Computed values

Task: estimate the DFT (PBEsol) result for the (11-20) surface of Ge3Si (space group R3m) (7.9 Å film, hydrogen-capped).
Answer: calculated minimum direct band gap 1.112 eV

Task: estimate the HSE06@PBE result for ordered GaSe0.5S0.5 (space group P3m1).
Answer: calculated minimum direct band gap 1.880 eV

Task: estimate the HSE06+D3(BJ)-ATM result for ordered W0.8Mo0.2S2 (space group Cm).
Answer: calculated minimum direct band gap 2.110 eV

Task: estimate the HSE06@PBE result for a (111)-oriented film of Na2S (about 11 Å thick).
Answer: calculated minimum direct band gap 3.367 eV